PET-OMat-S (machine-learned potential) run on CuRu₃La₄ (Pmm2) finished: E_f = -0.15 eV/atom
PET-OMat-S (machine-learned potential) run on CdGd₃Mg₂ (Cmmm) finished: E_f = -0.20 eV/atom
rMS-RPBEl run on PbTi₅Si₂ (I4/mcm) (remark: doubtful: it includes the strain energy of another functional's geometry) finished: E_f = -0.52 eV/atom
DFT-r2SCAN run on Zn₄GeSb₃ (Pm3̄m) finished: E_f = 0.19 eV/atom
DFT-HSE06 run on GaB₄P₄Sb (Imm2) (remark: doubtful: it includes the strain energy of another functional's geometry) finished: E_f = -0.15 eV/atom
DFT-HSE06 run on Li3UO4 (P2/c) (remark: doubtful: it includes the strain energy of another functional's geometry) finished: E_f = -2.72 eV/atom
DFT-r2SCAN run on Pt₆CaB₂ (P6/mmm) finished: E_f = -0.64 eV/atom
DFT-r2SCAN run on Pb₅SnS₂Se₄ (C2/m) finished: E_f = -0.63 eV/atom
DFT-PBEsol run on Nb5MoRu4 (P4/mmm) finished: E_f = -0.19 eV/atom
r2SCAN+rVV10 run on SnCs₂IClBr₂ (Pm) finished: E_f = -1.57 eV/atom
DFT-PBEsol run on MnIr3Ga4 (Im-3m) (remark: not the ground state) finished: E_f = -0.31 eV/atom
DFT-PBEsol run on Pb₂FeTiO₆ (Fm3̄m) (remark: doubtful) finished: E_f = -1.79 eV/atom